Computed values

According to sX-LDA, a sheet of Hf4ZrSe8Te2 has an electron affinity (EA) of 5.27 eV. According to PBEsol, RuCo6 (R-3, #148) has an elastic stiffness constant C13 of 103.8 GPa, an elastic stiffness constant C33 of 467.9 GPa, an elastic stiffness constant C44 of 107.2 GPa, a maximum atom-resolved spin moment of 1.359 Bohr magnetons, a νH of 0.264 and a polycrystalline longitudinal elastic wave velocity vl of 6.199 km s⁻¹. At the PBEsol+DMFT level, TiFePt2 (I4/mmm) shows a max. long-lived d moment (PM state) of 2.363 Bohr magnetons and a largest instantaneous d-shell magnetic moment of 2.639 Bohr magnetons. According to HSE06, a neutral vacant germanium site (Vac_Ge) in Zr3CuAl3Ge2 (P-62m, #189) (27-atom supercell) has an electronic density of states near the Fermi level (within about 0.4 eV) of 0.406 states/eV per atom.